Formula; Space group; Case; Functional; Remark; Result
Y2Au2Si3; P2_1/m, #11; neutral Si-site vacancy (V_Si) (6-fold site), 28-atom supercell; r2SCAN+SOC; -; electronic density of states near the Fermi level (within about 0.4 eV) 0.287 states/eV per atom
Fe2Pt5Ni5; C2/m; -; SOGGA; -; "electronic density of states near the Fermi level (within about 0.4 eV) 1.196 states/eV per atom; spin polarization near the Fermi level -35.72 %; maximum local spin moment 2.987 Bohr magnetons"
Nb2MoRu4Ag; P4/mmm, #123; neutral Mo on the Nb site (Mo_Nb) (8-fold site), 32-atom supercell; r2SCAN+SOC; -; electronic density of states near the Fermi level (within about 0.4 eV) 0.692 states/eV per atom
Hf6CuAs2; P31m, #157; neutral As-site vacancy (V_As), 27-atom supercell; r2SCAN; -; electronic density of states near the Fermi level (within about 0.4 eV) 0.738 states/eV per atom
FeRh4AuGa2; P4/mmm; -; r2SCAN; doubtful: it relaxed to a cell whose proportions differ from the given one's by over 8%; "electronic density of states near the Fermi level (within about 0.4 eV) 0.491 states/eV per atom; spin polarization near the Fermi level -31.25 %; maximum local spin moment 3.451 Bohr magnetons"
Ca2Mg3La; P4/mmm, #123; -; PBEsol; -; electronic density of states near the Fermi level (within about 0.4 eV) 0.945 states/eV per atom
Ti3Ir2NiInAl2; Amm2; neutral Al-on-Ir antisite, 27-atom cell; PBEsol; -; electronic density of states near the Fermi level (within about 0.4 eV) 0.505 states/eV per atom
YCuAl2; C2/m; Ta substituting for Y (20-fold site), 1 in 9; PBEsol; -; electronic density of states near the Fermi level (within about 0.4 eV) 0.516 states/eV per atom
MgCu4Bi; F-43m, #216; As substitutional on Bi (As_Bi), substitution level 1/4; PBEsol; -; electronic density of states near the Fermi level (within about 0.4 eV) 0.324 states/eV per atom
CuAl7; P1, #1; neutral Cu-site vacancy (V_Cu), 32-atom supercell; PBEsol; -; electronic density of states near the Fermi level (within about 0.4 eV) 0.370 states/eV per atom
CrRh2Sb; I4/mmm; -; r2SCAN; -; "electronic density of states near the Fermi level (within about 0.4 eV) 0.513 states/eV per atom; maximum local spin moment 3.490 Bohr magnetons"
Ti2CoNi2Si10; R-3m; neutral Si vacancy (next to 1 Co, 3 Ni and 6 Si), 45-atom cell; HSE03; -; electronic density of states near the Fermi level (within about 0.4 eV) 0.268 states/eV per atom
CeMo2CSi2; P4/mmm, #123; -; optB86b-vdW; -; electronic density of states near the Fermi level (within about 0.4 eV) 1.455 states/eV per atom
Sr4In2Au6Sn3Ge5; Fmm2, #42; -; r2SCAN; -; "electronic density of states near the Fermi level (within about 0.4 eV) 0.271 states/eV per atom; ΔE_mix vs. P-4m2 Sr2InAu3Sn4 and P-4m2 Sr2InAu3Ge4 5.351 meV per atom"
Ca2Ir4ZnGe3; P-4m2, #115; neutral Ca-site vacancy (V_Ca), 30-atom supercell; BEEF-vdW; -; electronic density of states near the Fermi level (within about 0.4 eV) 0.358 states/eV per atom
Sc8Bi3AsTe4; R-3m, #166; I substitutional on Te (I_Te) (site 1 of 2), substitution level 1/8; LDA; -; electronic density of states near the Fermi level (within about 0.4 eV) 0.557 states/eV per atom